DFT results

When Y on B's site in zinc-blende BP (F-43m) is calculated with r2SCAN, the N_unpaired (q = +2) is 0.0, the N_unpaired (q = +1) is 1, the N_unpaired (q = 0) is 0.0 and the local magnetic moment on the Y atom in charge state +1, within its PAW sphere is 0.05 Bohr magnetons.
We ran r2SCAN on a substitutional Sr impurity at the C site (Sr_C) in 4H-SiC (Wyckoff 2a site, 4-fold coordinated by Si, mean neighbour distance 1.89 Å) (remark: the spin is unsure) and found that its N_unpaired (q = +5) is 1, its N_unpaired (q = +4) is 0.0, its N_unpaired (q = +3) is 1, its N_unpaired (q = -1) is 1, its local magnetic moment on the Sr atom in charge state +5, within its PAW sphere is 0.06 Bohr magnetons and its local magnetic moment on the Sr atom in charge state +3, within its PAW sphere is 0.06 Bohr magnetons.
When a substitutional Zn impurity at the Ge site (Zn_Ge) in tetragonal ordered Ge0.25Si0.75 (#115) (ordered alloy) is calculated with r2SCAN (remark: the spin is unsure), the N_unpaired (q = -1) is 1, the N_unpaired (q = -2) is 0.0 and the local magnetic moment on the Zn atom in charge state -1, within its PAW sphere is 0.06 Bohr magnetons.
When Zn on Al's site in Al7BN8 (Cm) (an ordered alloy, on the 4b site with 4 N neighbours at a mean 1.90 Å) is calculated with r2SCAN, the N_unpaired (q = +3) is 0.0, the N_unpaired (q = +2) is 1, the N_unpaired (q = -1) is 0.0 and the local magnetic moment on the Zn atom in charge state +2, within its PAW sphere is 0.06 Bohr magnetons.
We ran r2SCAN on Be on B's site in BN (F-43m) and found that its N_unpaired (q = 0) is 1 and its N_unpaired (q = -1) is 0.0.
We ran r2SCAN on interstitial Ru in HfO2 (Pca21) (remark: the spin is unsure; a lower state may be missing) and found that its N_unpaired (q = +5) is 3, its N_unpaired (q = +4) is 2, its N_unpaired (q = +3) is 1, its N_unpaired (q = +2) is 0.0, its N_unpaired (q = 0) is 0.0 and its N_unpaired (q = -2) is 0.0.
When a substitutional Nb impurity at the Ta site (Nb_Ta) in B-Ta2O5 is calculated with r2SCAN, the N_unpaired (q = 0) is 0.0, the N_unpaired (q = -1) is 1 and the local magnetic moment on the Nb atom in charge state -1, within its PAW sphere is 0.44 Bohr magnetons.
When a substitutional Re impurity at the Ga site (Re_Ga) in rhombohedral Ga1 In1 O4 Zn1 (#160) is calculated with r2SCAN (remark: the spin is unsure), the N_unpaired (q = +4) is 0.0, the N_unpaired (q = +3) is 1, the N_unpaired (q = +2) is 2, the N_unpaired (q = +1) is 3, the N_unpaired (q = 0) is 4 and the local magnetic moment on the Re atom in charge state +3, within its PAW sphere is 0.75 Bohr magnetons.
When a substitutional W impurity at the Sn site (W_Sn) in rutile SnO2 (#136) is calculated with r2SCAN (remark: the spin is unsure), the N_unpaired (q = +2) is 0.0 and the N_unpaired (q = +1) is 1.
When a substitutional Fe impurity at the Ga site (Fe_Ga) in zincblende GaP is calculated with r2SCAN, the N_unpaired (q = 0) is 5, the N_unpaired (q = -1) is 4, the N_unpaired (q = -2) is 3, the local magnetic moment on the Fe atom in charge state 0, within its PAW sphere is 3.57 Bohr magnetons, the local magnetic moment on the Fe atom in charge state -1, within its PAW sphere is 3.19 Bohr magnetons and the local magnetic moment on the Fe atom in charge state -2, within its PAW sphere is 2.52 Bohr magnetons.
We ran r2SCAN on a substitutional W impurity at the Hf site (W_Hf) in triclinic ordered Hf0.5Zr0.5O2 (#2) (ordered alloy) (remark: the spin is unsure) and found that its N_unpaired (q = +2) is 0.0, its N_unpaired (q = +1) is 1, its N_unpaired (q = 0) is 2, its N_unpaired (q = -1) is 1, its N_unpaired (q = -2) is 0.0 and its local magnetic moment on the W atom in charge state +1, within its PAW sphere is 0.83 Bohr magnetons.
When a substitutional Cd impurity at the Al site (Cd_Al) in monoclinic ordered Ga0.125Al0.875N (#8) (ordered compound, not a random alloy, Wyckoff site 2a, 4 × N at d_avg = 1.90 Å) is calculated with r2SCAN, the N_unpaired (q = 0) is 1 and the N_unpaired (q = -1) is 0.0.
When Mo at an interstitial site (Mo_i) in zincblende AlSb is calculated with r²SCAN+rVV10 (remark: the spin is unsure; a lower state may be missing), the N_unpaired (q = +2) is 2, the N_unpaired (q = +1) is 1, the N_unpaired (q = 0) is 0.0, the local magnetic moment on the Mo atom in charge state +2, within its PAW sphere is 1.41 Bohr magnetons and the local magnetic moment on the Mo atom in charge state +1, within its PAW sphere is 0.72 Bohr magnetons.
When a substitutional Au impurity at the Al site (Au_Al) in monoclinic ordered In0.125Al0.875N (#8) (ordered-alloy cell, site 4b, N coordination number 4, mean interatomic distance to these N atoms 1.90 Å) is calculated with r2SCAN (remark: the spin is unsure), the N_unpaired (q = +2) is 2, the N_unpaired (q = -1) is 1, the N_unpaired (q = -2) is 0.0, the local magnetic moment on the Au atom in charge state +2, within its PAW sphere is 0.46 Bohr magnetons and the local magnetic moment on the Au atom in charge state -1, within its PAW sphere is 0.30 Bohr magnetons.
We ran r²SCAN+rVV10 on Ru at an interstitial site (Ru_i) in wurtzite CdS (#186) (remark: the spin is unsure; a lower state may be missing) and found that its N_unpaired (q = +3) is 1, its N_unpaired (q = +2) is 0.0, its N_unpaired (q = +1) is 3, its N_unpaired (q = 0) is 2, its local magnetic moment on the Ru atom in charge state +3, within its PAW sphere is 0.87 Bohr magnetons and its local magnetic moment on the Ru atom in charge state +1, within its PAW sphere is 2.25 Bohr magnetons.
When interstitial Mo in B4C (Cm) is calculated with r2SCAN (remark: the spin is unsure; a lower state may be missing), the N_unpaired (q = +2) is 0.0, the N_unpaired (q = +1) is 1, the N_unpaired (q = 0) is 0.0, the N_unpaired (q = -1) is 1, the N_unpaired (q = -2) is 0.0 and the local magnetic moment on the Mo atom in charge state +1, within its PAW sphere is 0.63 Bohr magnetons.
When a substitutional Mg impurity at the Li site (Mg_Li) in ferroelectric LiTaO3 is calculated with r2SCAN, the N_unpaired (q = +1) is 0.0 and the N_unpaired (q = 0) is 1.
When interstitial Cr in zinc-blende InSb (F-43m) is calculated with r²SCAN+rVV10 (remark: a lower state may be missing), the N_unpaired (q = +1) is 5 and the local magnetic moment on the Cr atom in charge state +1, within its PAW sphere is 3.76 Bohr magnetons.
We ran r2SCAN on a substitutional Ti impurity at the Al site (Ti_Al) in cubic AlAs (remark: the spin is unsure) and found that its N_unpaired (q = +1) is 0.0, its N_unpaired (q = 0) is 1, its N_unpaired (q = -1) is 2, its local magnetic moment on the Ti atom in charge state 0, within its PAW sphere is 0.90 Bohr magnetons and its local magnetic moment on the Ti atom in charge state -1, within its PAW sphere is 1.48 Bohr magnetons.
When a substitutional In impurity at the W site (In_W) in 2H-WSe2 is calculated with r²SCAN+rVV10 (remark: the spin is unsure), the N_unpaired (q = 0) is 1, the N_unpaired (q = -2) is 1, the local magnetic moment on the In atom in charge state 0, within its PAW sphere is 0.00 Bohr magnetons and the local magnetic moment on the In atom in charge state -2, within its PAW sphere is 0.00 Bohr magnetons.
We ran r2SCAN on interstitial Mo in rhombohedral YOF (R-3m) (remark: the spin is unsure; a lower state may be missing) and found that its N_unpaired (q = 0) is 0.0.
We ran r2SCAN on a substitutional Cu impurity at the Pb site (Cu_Pb) in tetragonal PbTiO3 (remark: the spin is unsure) and found that its N_unpaired (q = +1) is 0.0, its N_unpaired (q = 0) is 1, its N_unpaired (q = -1) is 0.0 and its local magnetic moment on the Cu atom in charge state 0, within its PAW sphere is 0.59 Bohr magnetons.
When a substitutional P impurity at the Si site (P_Si) in zircon (ZrSiO4) is calculated with r2SCAN, the N_unpaired (q = +1) is 0.0, the N_unpaired (q = 0) is 1 and the N_unpaired (q = -1) is 0.0.
When a substitutional Sr impurity at the Si site (Sr_Si) in zincblende Ge0.5Si0.5 is calculated with r2SCAN, the N_unpaired (q = +1) is 1, the N_unpaired (q = 0) is 0.0, the N_unpaired (q = -1) is 1, the N_unpaired (q = -2) is 0.0, the local magnetic moment on the Sr atom in charge state +1, within its PAW sphere is 0.09 Bohr magnetons and the local magnetic moment on the Sr atom in charge state -1, within its PAW sphere is 0.05 Bohr magnetons.
We ran r2SCAN on Ti at an interstitial site (Ti_i) in ferroelectric LiNbO3 (remark: the spin is unsure; a lower state may be missing) and found that its N_unpaired (q = +3) is 1 and its N_unpaired (q = +2) is 0.0.
We ran r2SCAN on a substitutional Si impurity at the Zr site (Si_Zr) in tetragonal ZrO2 and found that its N_unpaired (q = +3) is 1, its N_unpaired (q = +2) is 0.0 and its N_unpaired (q = 0) is 0.0.
When interstitial Ta in rhombohedral Sb2Te3 (R-3m) is calculated with r²SCAN+rVV10 (remark: the spin is unsure; a lower state may be missing), the N_unpaired (q = +3) is 0.0, the N_unpaired (q = +2) is 1, the N_unpaired (q = 0) is 1, the N_unpaired (q = -1) is 0.0, the local magnetic moment on the Ta atom in charge state +2, within its PAW sphere is 0.33 Bohr magnetons and the local magnetic moment on the Ta atom in charge state 0, within its PAW sphere is 0.38 Bohr magnetons.
We ran r2SCAN on a substitutional W impurity at the Sc site (W_Sc) in bixbyite Sc2O3 (Wyckoff 8a site, 6-fold coordinated by O, mean neighbour distance 2.12 Å) (remark: the spin is unsure) and found that its N_unpaired (q = +3) is 0.0, its N_unpaired (q = +2) is 1, its N_unpaired (q = +1) is 2, its N_unpaired (q = 0) is 3, its N_unpaired (q = -1) is 2 and its local magnetic moment on the W atom in charge state +2, within its PAW sphere is 0.81 Bohr magnetons.